DFT results

GaAs in F-43m (under a constant hydrostatic pressure of 8 GPa, in tension along [100], other stresses relaxed, stress and strain counted from the hydrostatic state) was studied in PBEsol, where its tensile stress (true) at 1% extension equals 0.84 GPa, its tensile stress (true) at 2.5% extension equals 2.17 GPa, its tensile stress (true) at 5% extension equals 4.60 GPa, its tensile stress (true) at 7.5% extension equals 7.16 GPa, its tensile stress (true) at 10% extension equals 9.82 GPa and its tensile stress (true) at 12.5% extension equals 12.5 GPa.
Al in Fm-3m (under a constant hydrostatic pressure of 8 GPa, in tension along [111], other stresses relaxed, stress and strain counted from the hydrostatic state) was studied in PBEsol (remark: past the first instability in r2SCAN), where its tensile stress (true) at 20% extension equals 17.1 GPa, its tensile stress (true) at 22.5% extension equals 17.9 GPa, its tensile stress (true) at 25% extension equals 18.6 GPa, its tensile stress (true) at 27.5% extension equals 19.1 GPa, its tensile stress (true) at 30% extension equals 19.4 GPa and its tensile stress (true) at 32.5% extension equals 19.6 GPa.
LiNbO3 in R3c (LiNbO3-type structure, in tension along [10-11], other stresses relaxed) was studied in r2SCAN (remark: past the first instability in r2SCAN), where its tensile stress (true) at 9.4% extension equals 10.5 GPa.
Within r2SCAN, an ordered alloy with Al on 1 of 4 Ga sites in GaN in P63mc (wurtzite structure, neutral Ga3AlN4 cell of symmetry P3m1, Al fills whole (0001) planes, in tension along [0001], other stresses relaxed) is found to have a tensile stress (true) at 1% extension of 3.65 GPa, a tensile stress (true) at 2.5% extension of 9.12 GPa, a tensile stress (true) at 5% extension of 17.8 GPa, a tensile stress (true) at 7.5% extension of 25.6 GPa, a tensile stress (true) at 10% extension of 31.8 GPa and a tensile stress (true) at 12.5% extension of 35.5 GPa.
monoclinic hafnium(IV) oxide (HfO₂) in P2₁/c, monoclinic (baddeleyite-type, a < b < c setting, β = 100°, uniaxial strain ⊥ (100), no lateral cell relaxation) was studied in r2SCAN, where its tensile stress (true) at 1.2% extension equals 4.36 GPa, its tensile stress (true) at 3% extension equals 11.0 GPa, its tensile stress (true) at 6% extension equals 21.5 GPa and its tensile stress (true) at 9% extension equals 30.1 GPa.
Within PBEsol, tetragonal barium metatitanate (BaTiO₃) in P4mm, tetragonal (tetragonal perovskite structure, in tension along [100], other stresses relaxed) (remark: in r2SCAN the structure is unstable, or nearly so, even before it's strained) is found to have a tensile stress (true) at 15% extension of 19.7 GPa, a tensile stress (true) at 17.5% extension of 20.7 GPa, a tensile stress (true) at 20% extension of 21.4 GPa, a tensile stress (true) at 22.5% extension of 21.6 GPa, a tensile stress (true) at 25% extension of 21.7 GPa and a tensile stress (true) at 27.5% extension of 21.5 GPa.
Within r2SCAN, NiSi in Pnma (MnP-type structure, axes b < a < c, in tension along [101], other stresses relaxed) (remark: not well converged with the k-mesh, so an early peak may not be real) is found to have a tensile stress (true) at 1% extension of 1.76 GPa, a tensile stress (true) at 2.5% extension of 4.31 GPa, a tensile stress (true) at 3.1% extension of 5.44 GPa and a tensile stress (true) at 3.8% extension of 6.16 GPa.
Within PBEsol, cubic titanium(III) nitride (TiN) in Fm3̄m, cubic (strained along the (110) plane normal, no lateral cell relaxation) (remark: past the first instability in r2SCAN) is found to have a tensile stress (true) at 27% extension of 60.0 GPa, a tensile stress (true) at 30% extension of 60.2 GPa, a tensile stress (true) at 33% extension of 60.1 GPa, a tensile stress (true) at 36% extension of 59.6 GPa and a tensile stress (true) at 39% extension of 59.0 GPa.
cubic germanium (Ge) in Fd3̄m, cubic (under uniaxial tension along [100], all other stress components relaxed) was studied in PBEsol, where its tensile stress (true) at 27.5% extension equals 14.5 GPa.
Within r2SCAN, an ordered alloy with Ge on 1 of 8 Al sites in AlN in P63mc (wurtzite structure, neutral Al7GeN8 cell of symmetry P3m1, in tension along [0001], other stresses relaxed) (remark: run without spin, though a magnetic state lies lower at the highest stress) is found to have a tensile stress (true) at 1% extension of 2.62 GPa, a tensile stress (true) at 2.5% extension of 6.69 GPa, a tensile stress (true) at 5% extension of 13.6 GPa, a tensile stress (true) at 7.5% extension of 20.3 GPa, a tensile stress (true) at 10% extension of 26.2 GPa and a tensile stress (true) at 12.5% extension of 30.6 GPa.
cubic indium monophosphide (InP) in F4̄3m, cubic (under uniaxial tension along [111], all other stress components relaxed) was studied in r2SCAN, where its tensile stress (true) at 1% extension equals 1.13 GPa, its tensile stress (true) at 2.5% extension equals 2.79 GPa, its tensile stress (true) at 5% extension equals 5.43 GPa, its tensile stress (true) at 7.5% extension equals 7.89 GPa, its tensile stress (true) at 10% extension equals 9.97 GPa and its tensile stress (true) at 12.5% extension equals 11.6 GPa.
Within PBEsol, an ordered substitutional alloy with As occupying 1/32 of the Si sites in elemental silicon (Si) in Fd3̄m, cubic (electrically neutral I4̄3m cell of Si₃₁As, tensile test along [111], fully relaxed apart from the imposed strain) is found to have a tensile stress (true) at 15% extension of 18.0 GPa, a tensile stress (true) at 17.5% extension of 18.4 GPa and a tensile stress (true) at 18.8% extension of 18.2 GPa.
orthorhombic titanium disilicide (TiSi₂) in Fddd, orthorhombic (C54 phase, b < a < c, uniaxial tension along [011], all other stress components relaxed) was studied in RPBE (remark: past the first instability in r2SCAN), where its tensile stress (true) at 12.5% extension equals 23.1 GPa, its tensile stress (true) at 15% extension equals 24.4 GPa, its tensile stress (true) at 17.5% extension equals 24.9 GPa and its tensile stress (true) at 20% extension equals 24.3 GPa.
Within r2SCAN, tetragonal tantalum trialuminide (TaAl₃) in I4/mmm, tetragonal (D022 structure, in tension along [001], other stresses relaxed) is found to have a tensile stress (true) at 1% extension of 2.80 GPa, a tensile stress (true) at 2.5% extension of 6.78 GPa, a tensile stress (true) at 5% extension of 12.8 GPa, a tensile stress (true) at 7.5% extension of 18.1 GPa, a tensile stress (true) at 10% extension of 22.6 GPa and a tensile stress (true) at 12.5% extension of 26.2 GPa.
LiTaO3 in R3c (LiNbO3-type structure, in tension along [10-10], other stresses relaxed) was studied in PBEsol, where its tensile stress (true) at 10% extension equals 12.8 GPa and its tensile stress (true) at 12.5% extension equals 11.0 GPa.
Within PBEsol, cubic carbon (C) in Fd3̄m, cubic (under uniaxial tension along [100], all other stress components relaxed) is found to have a tensile stress (true) at 30% extension of 203.7 GPa, a tensile stress (true) at 32.5% extension of 209.2 GPa, a tensile stress (true) at 35% extension of 212.9 GPa, a tensile stress (true) at 37.5% extension of 214.5 GPa, a tensile stress (true) at 40% extension of 212.7 GPa and a tensile stress (true) at 42.5% extension of 209.9 GPa.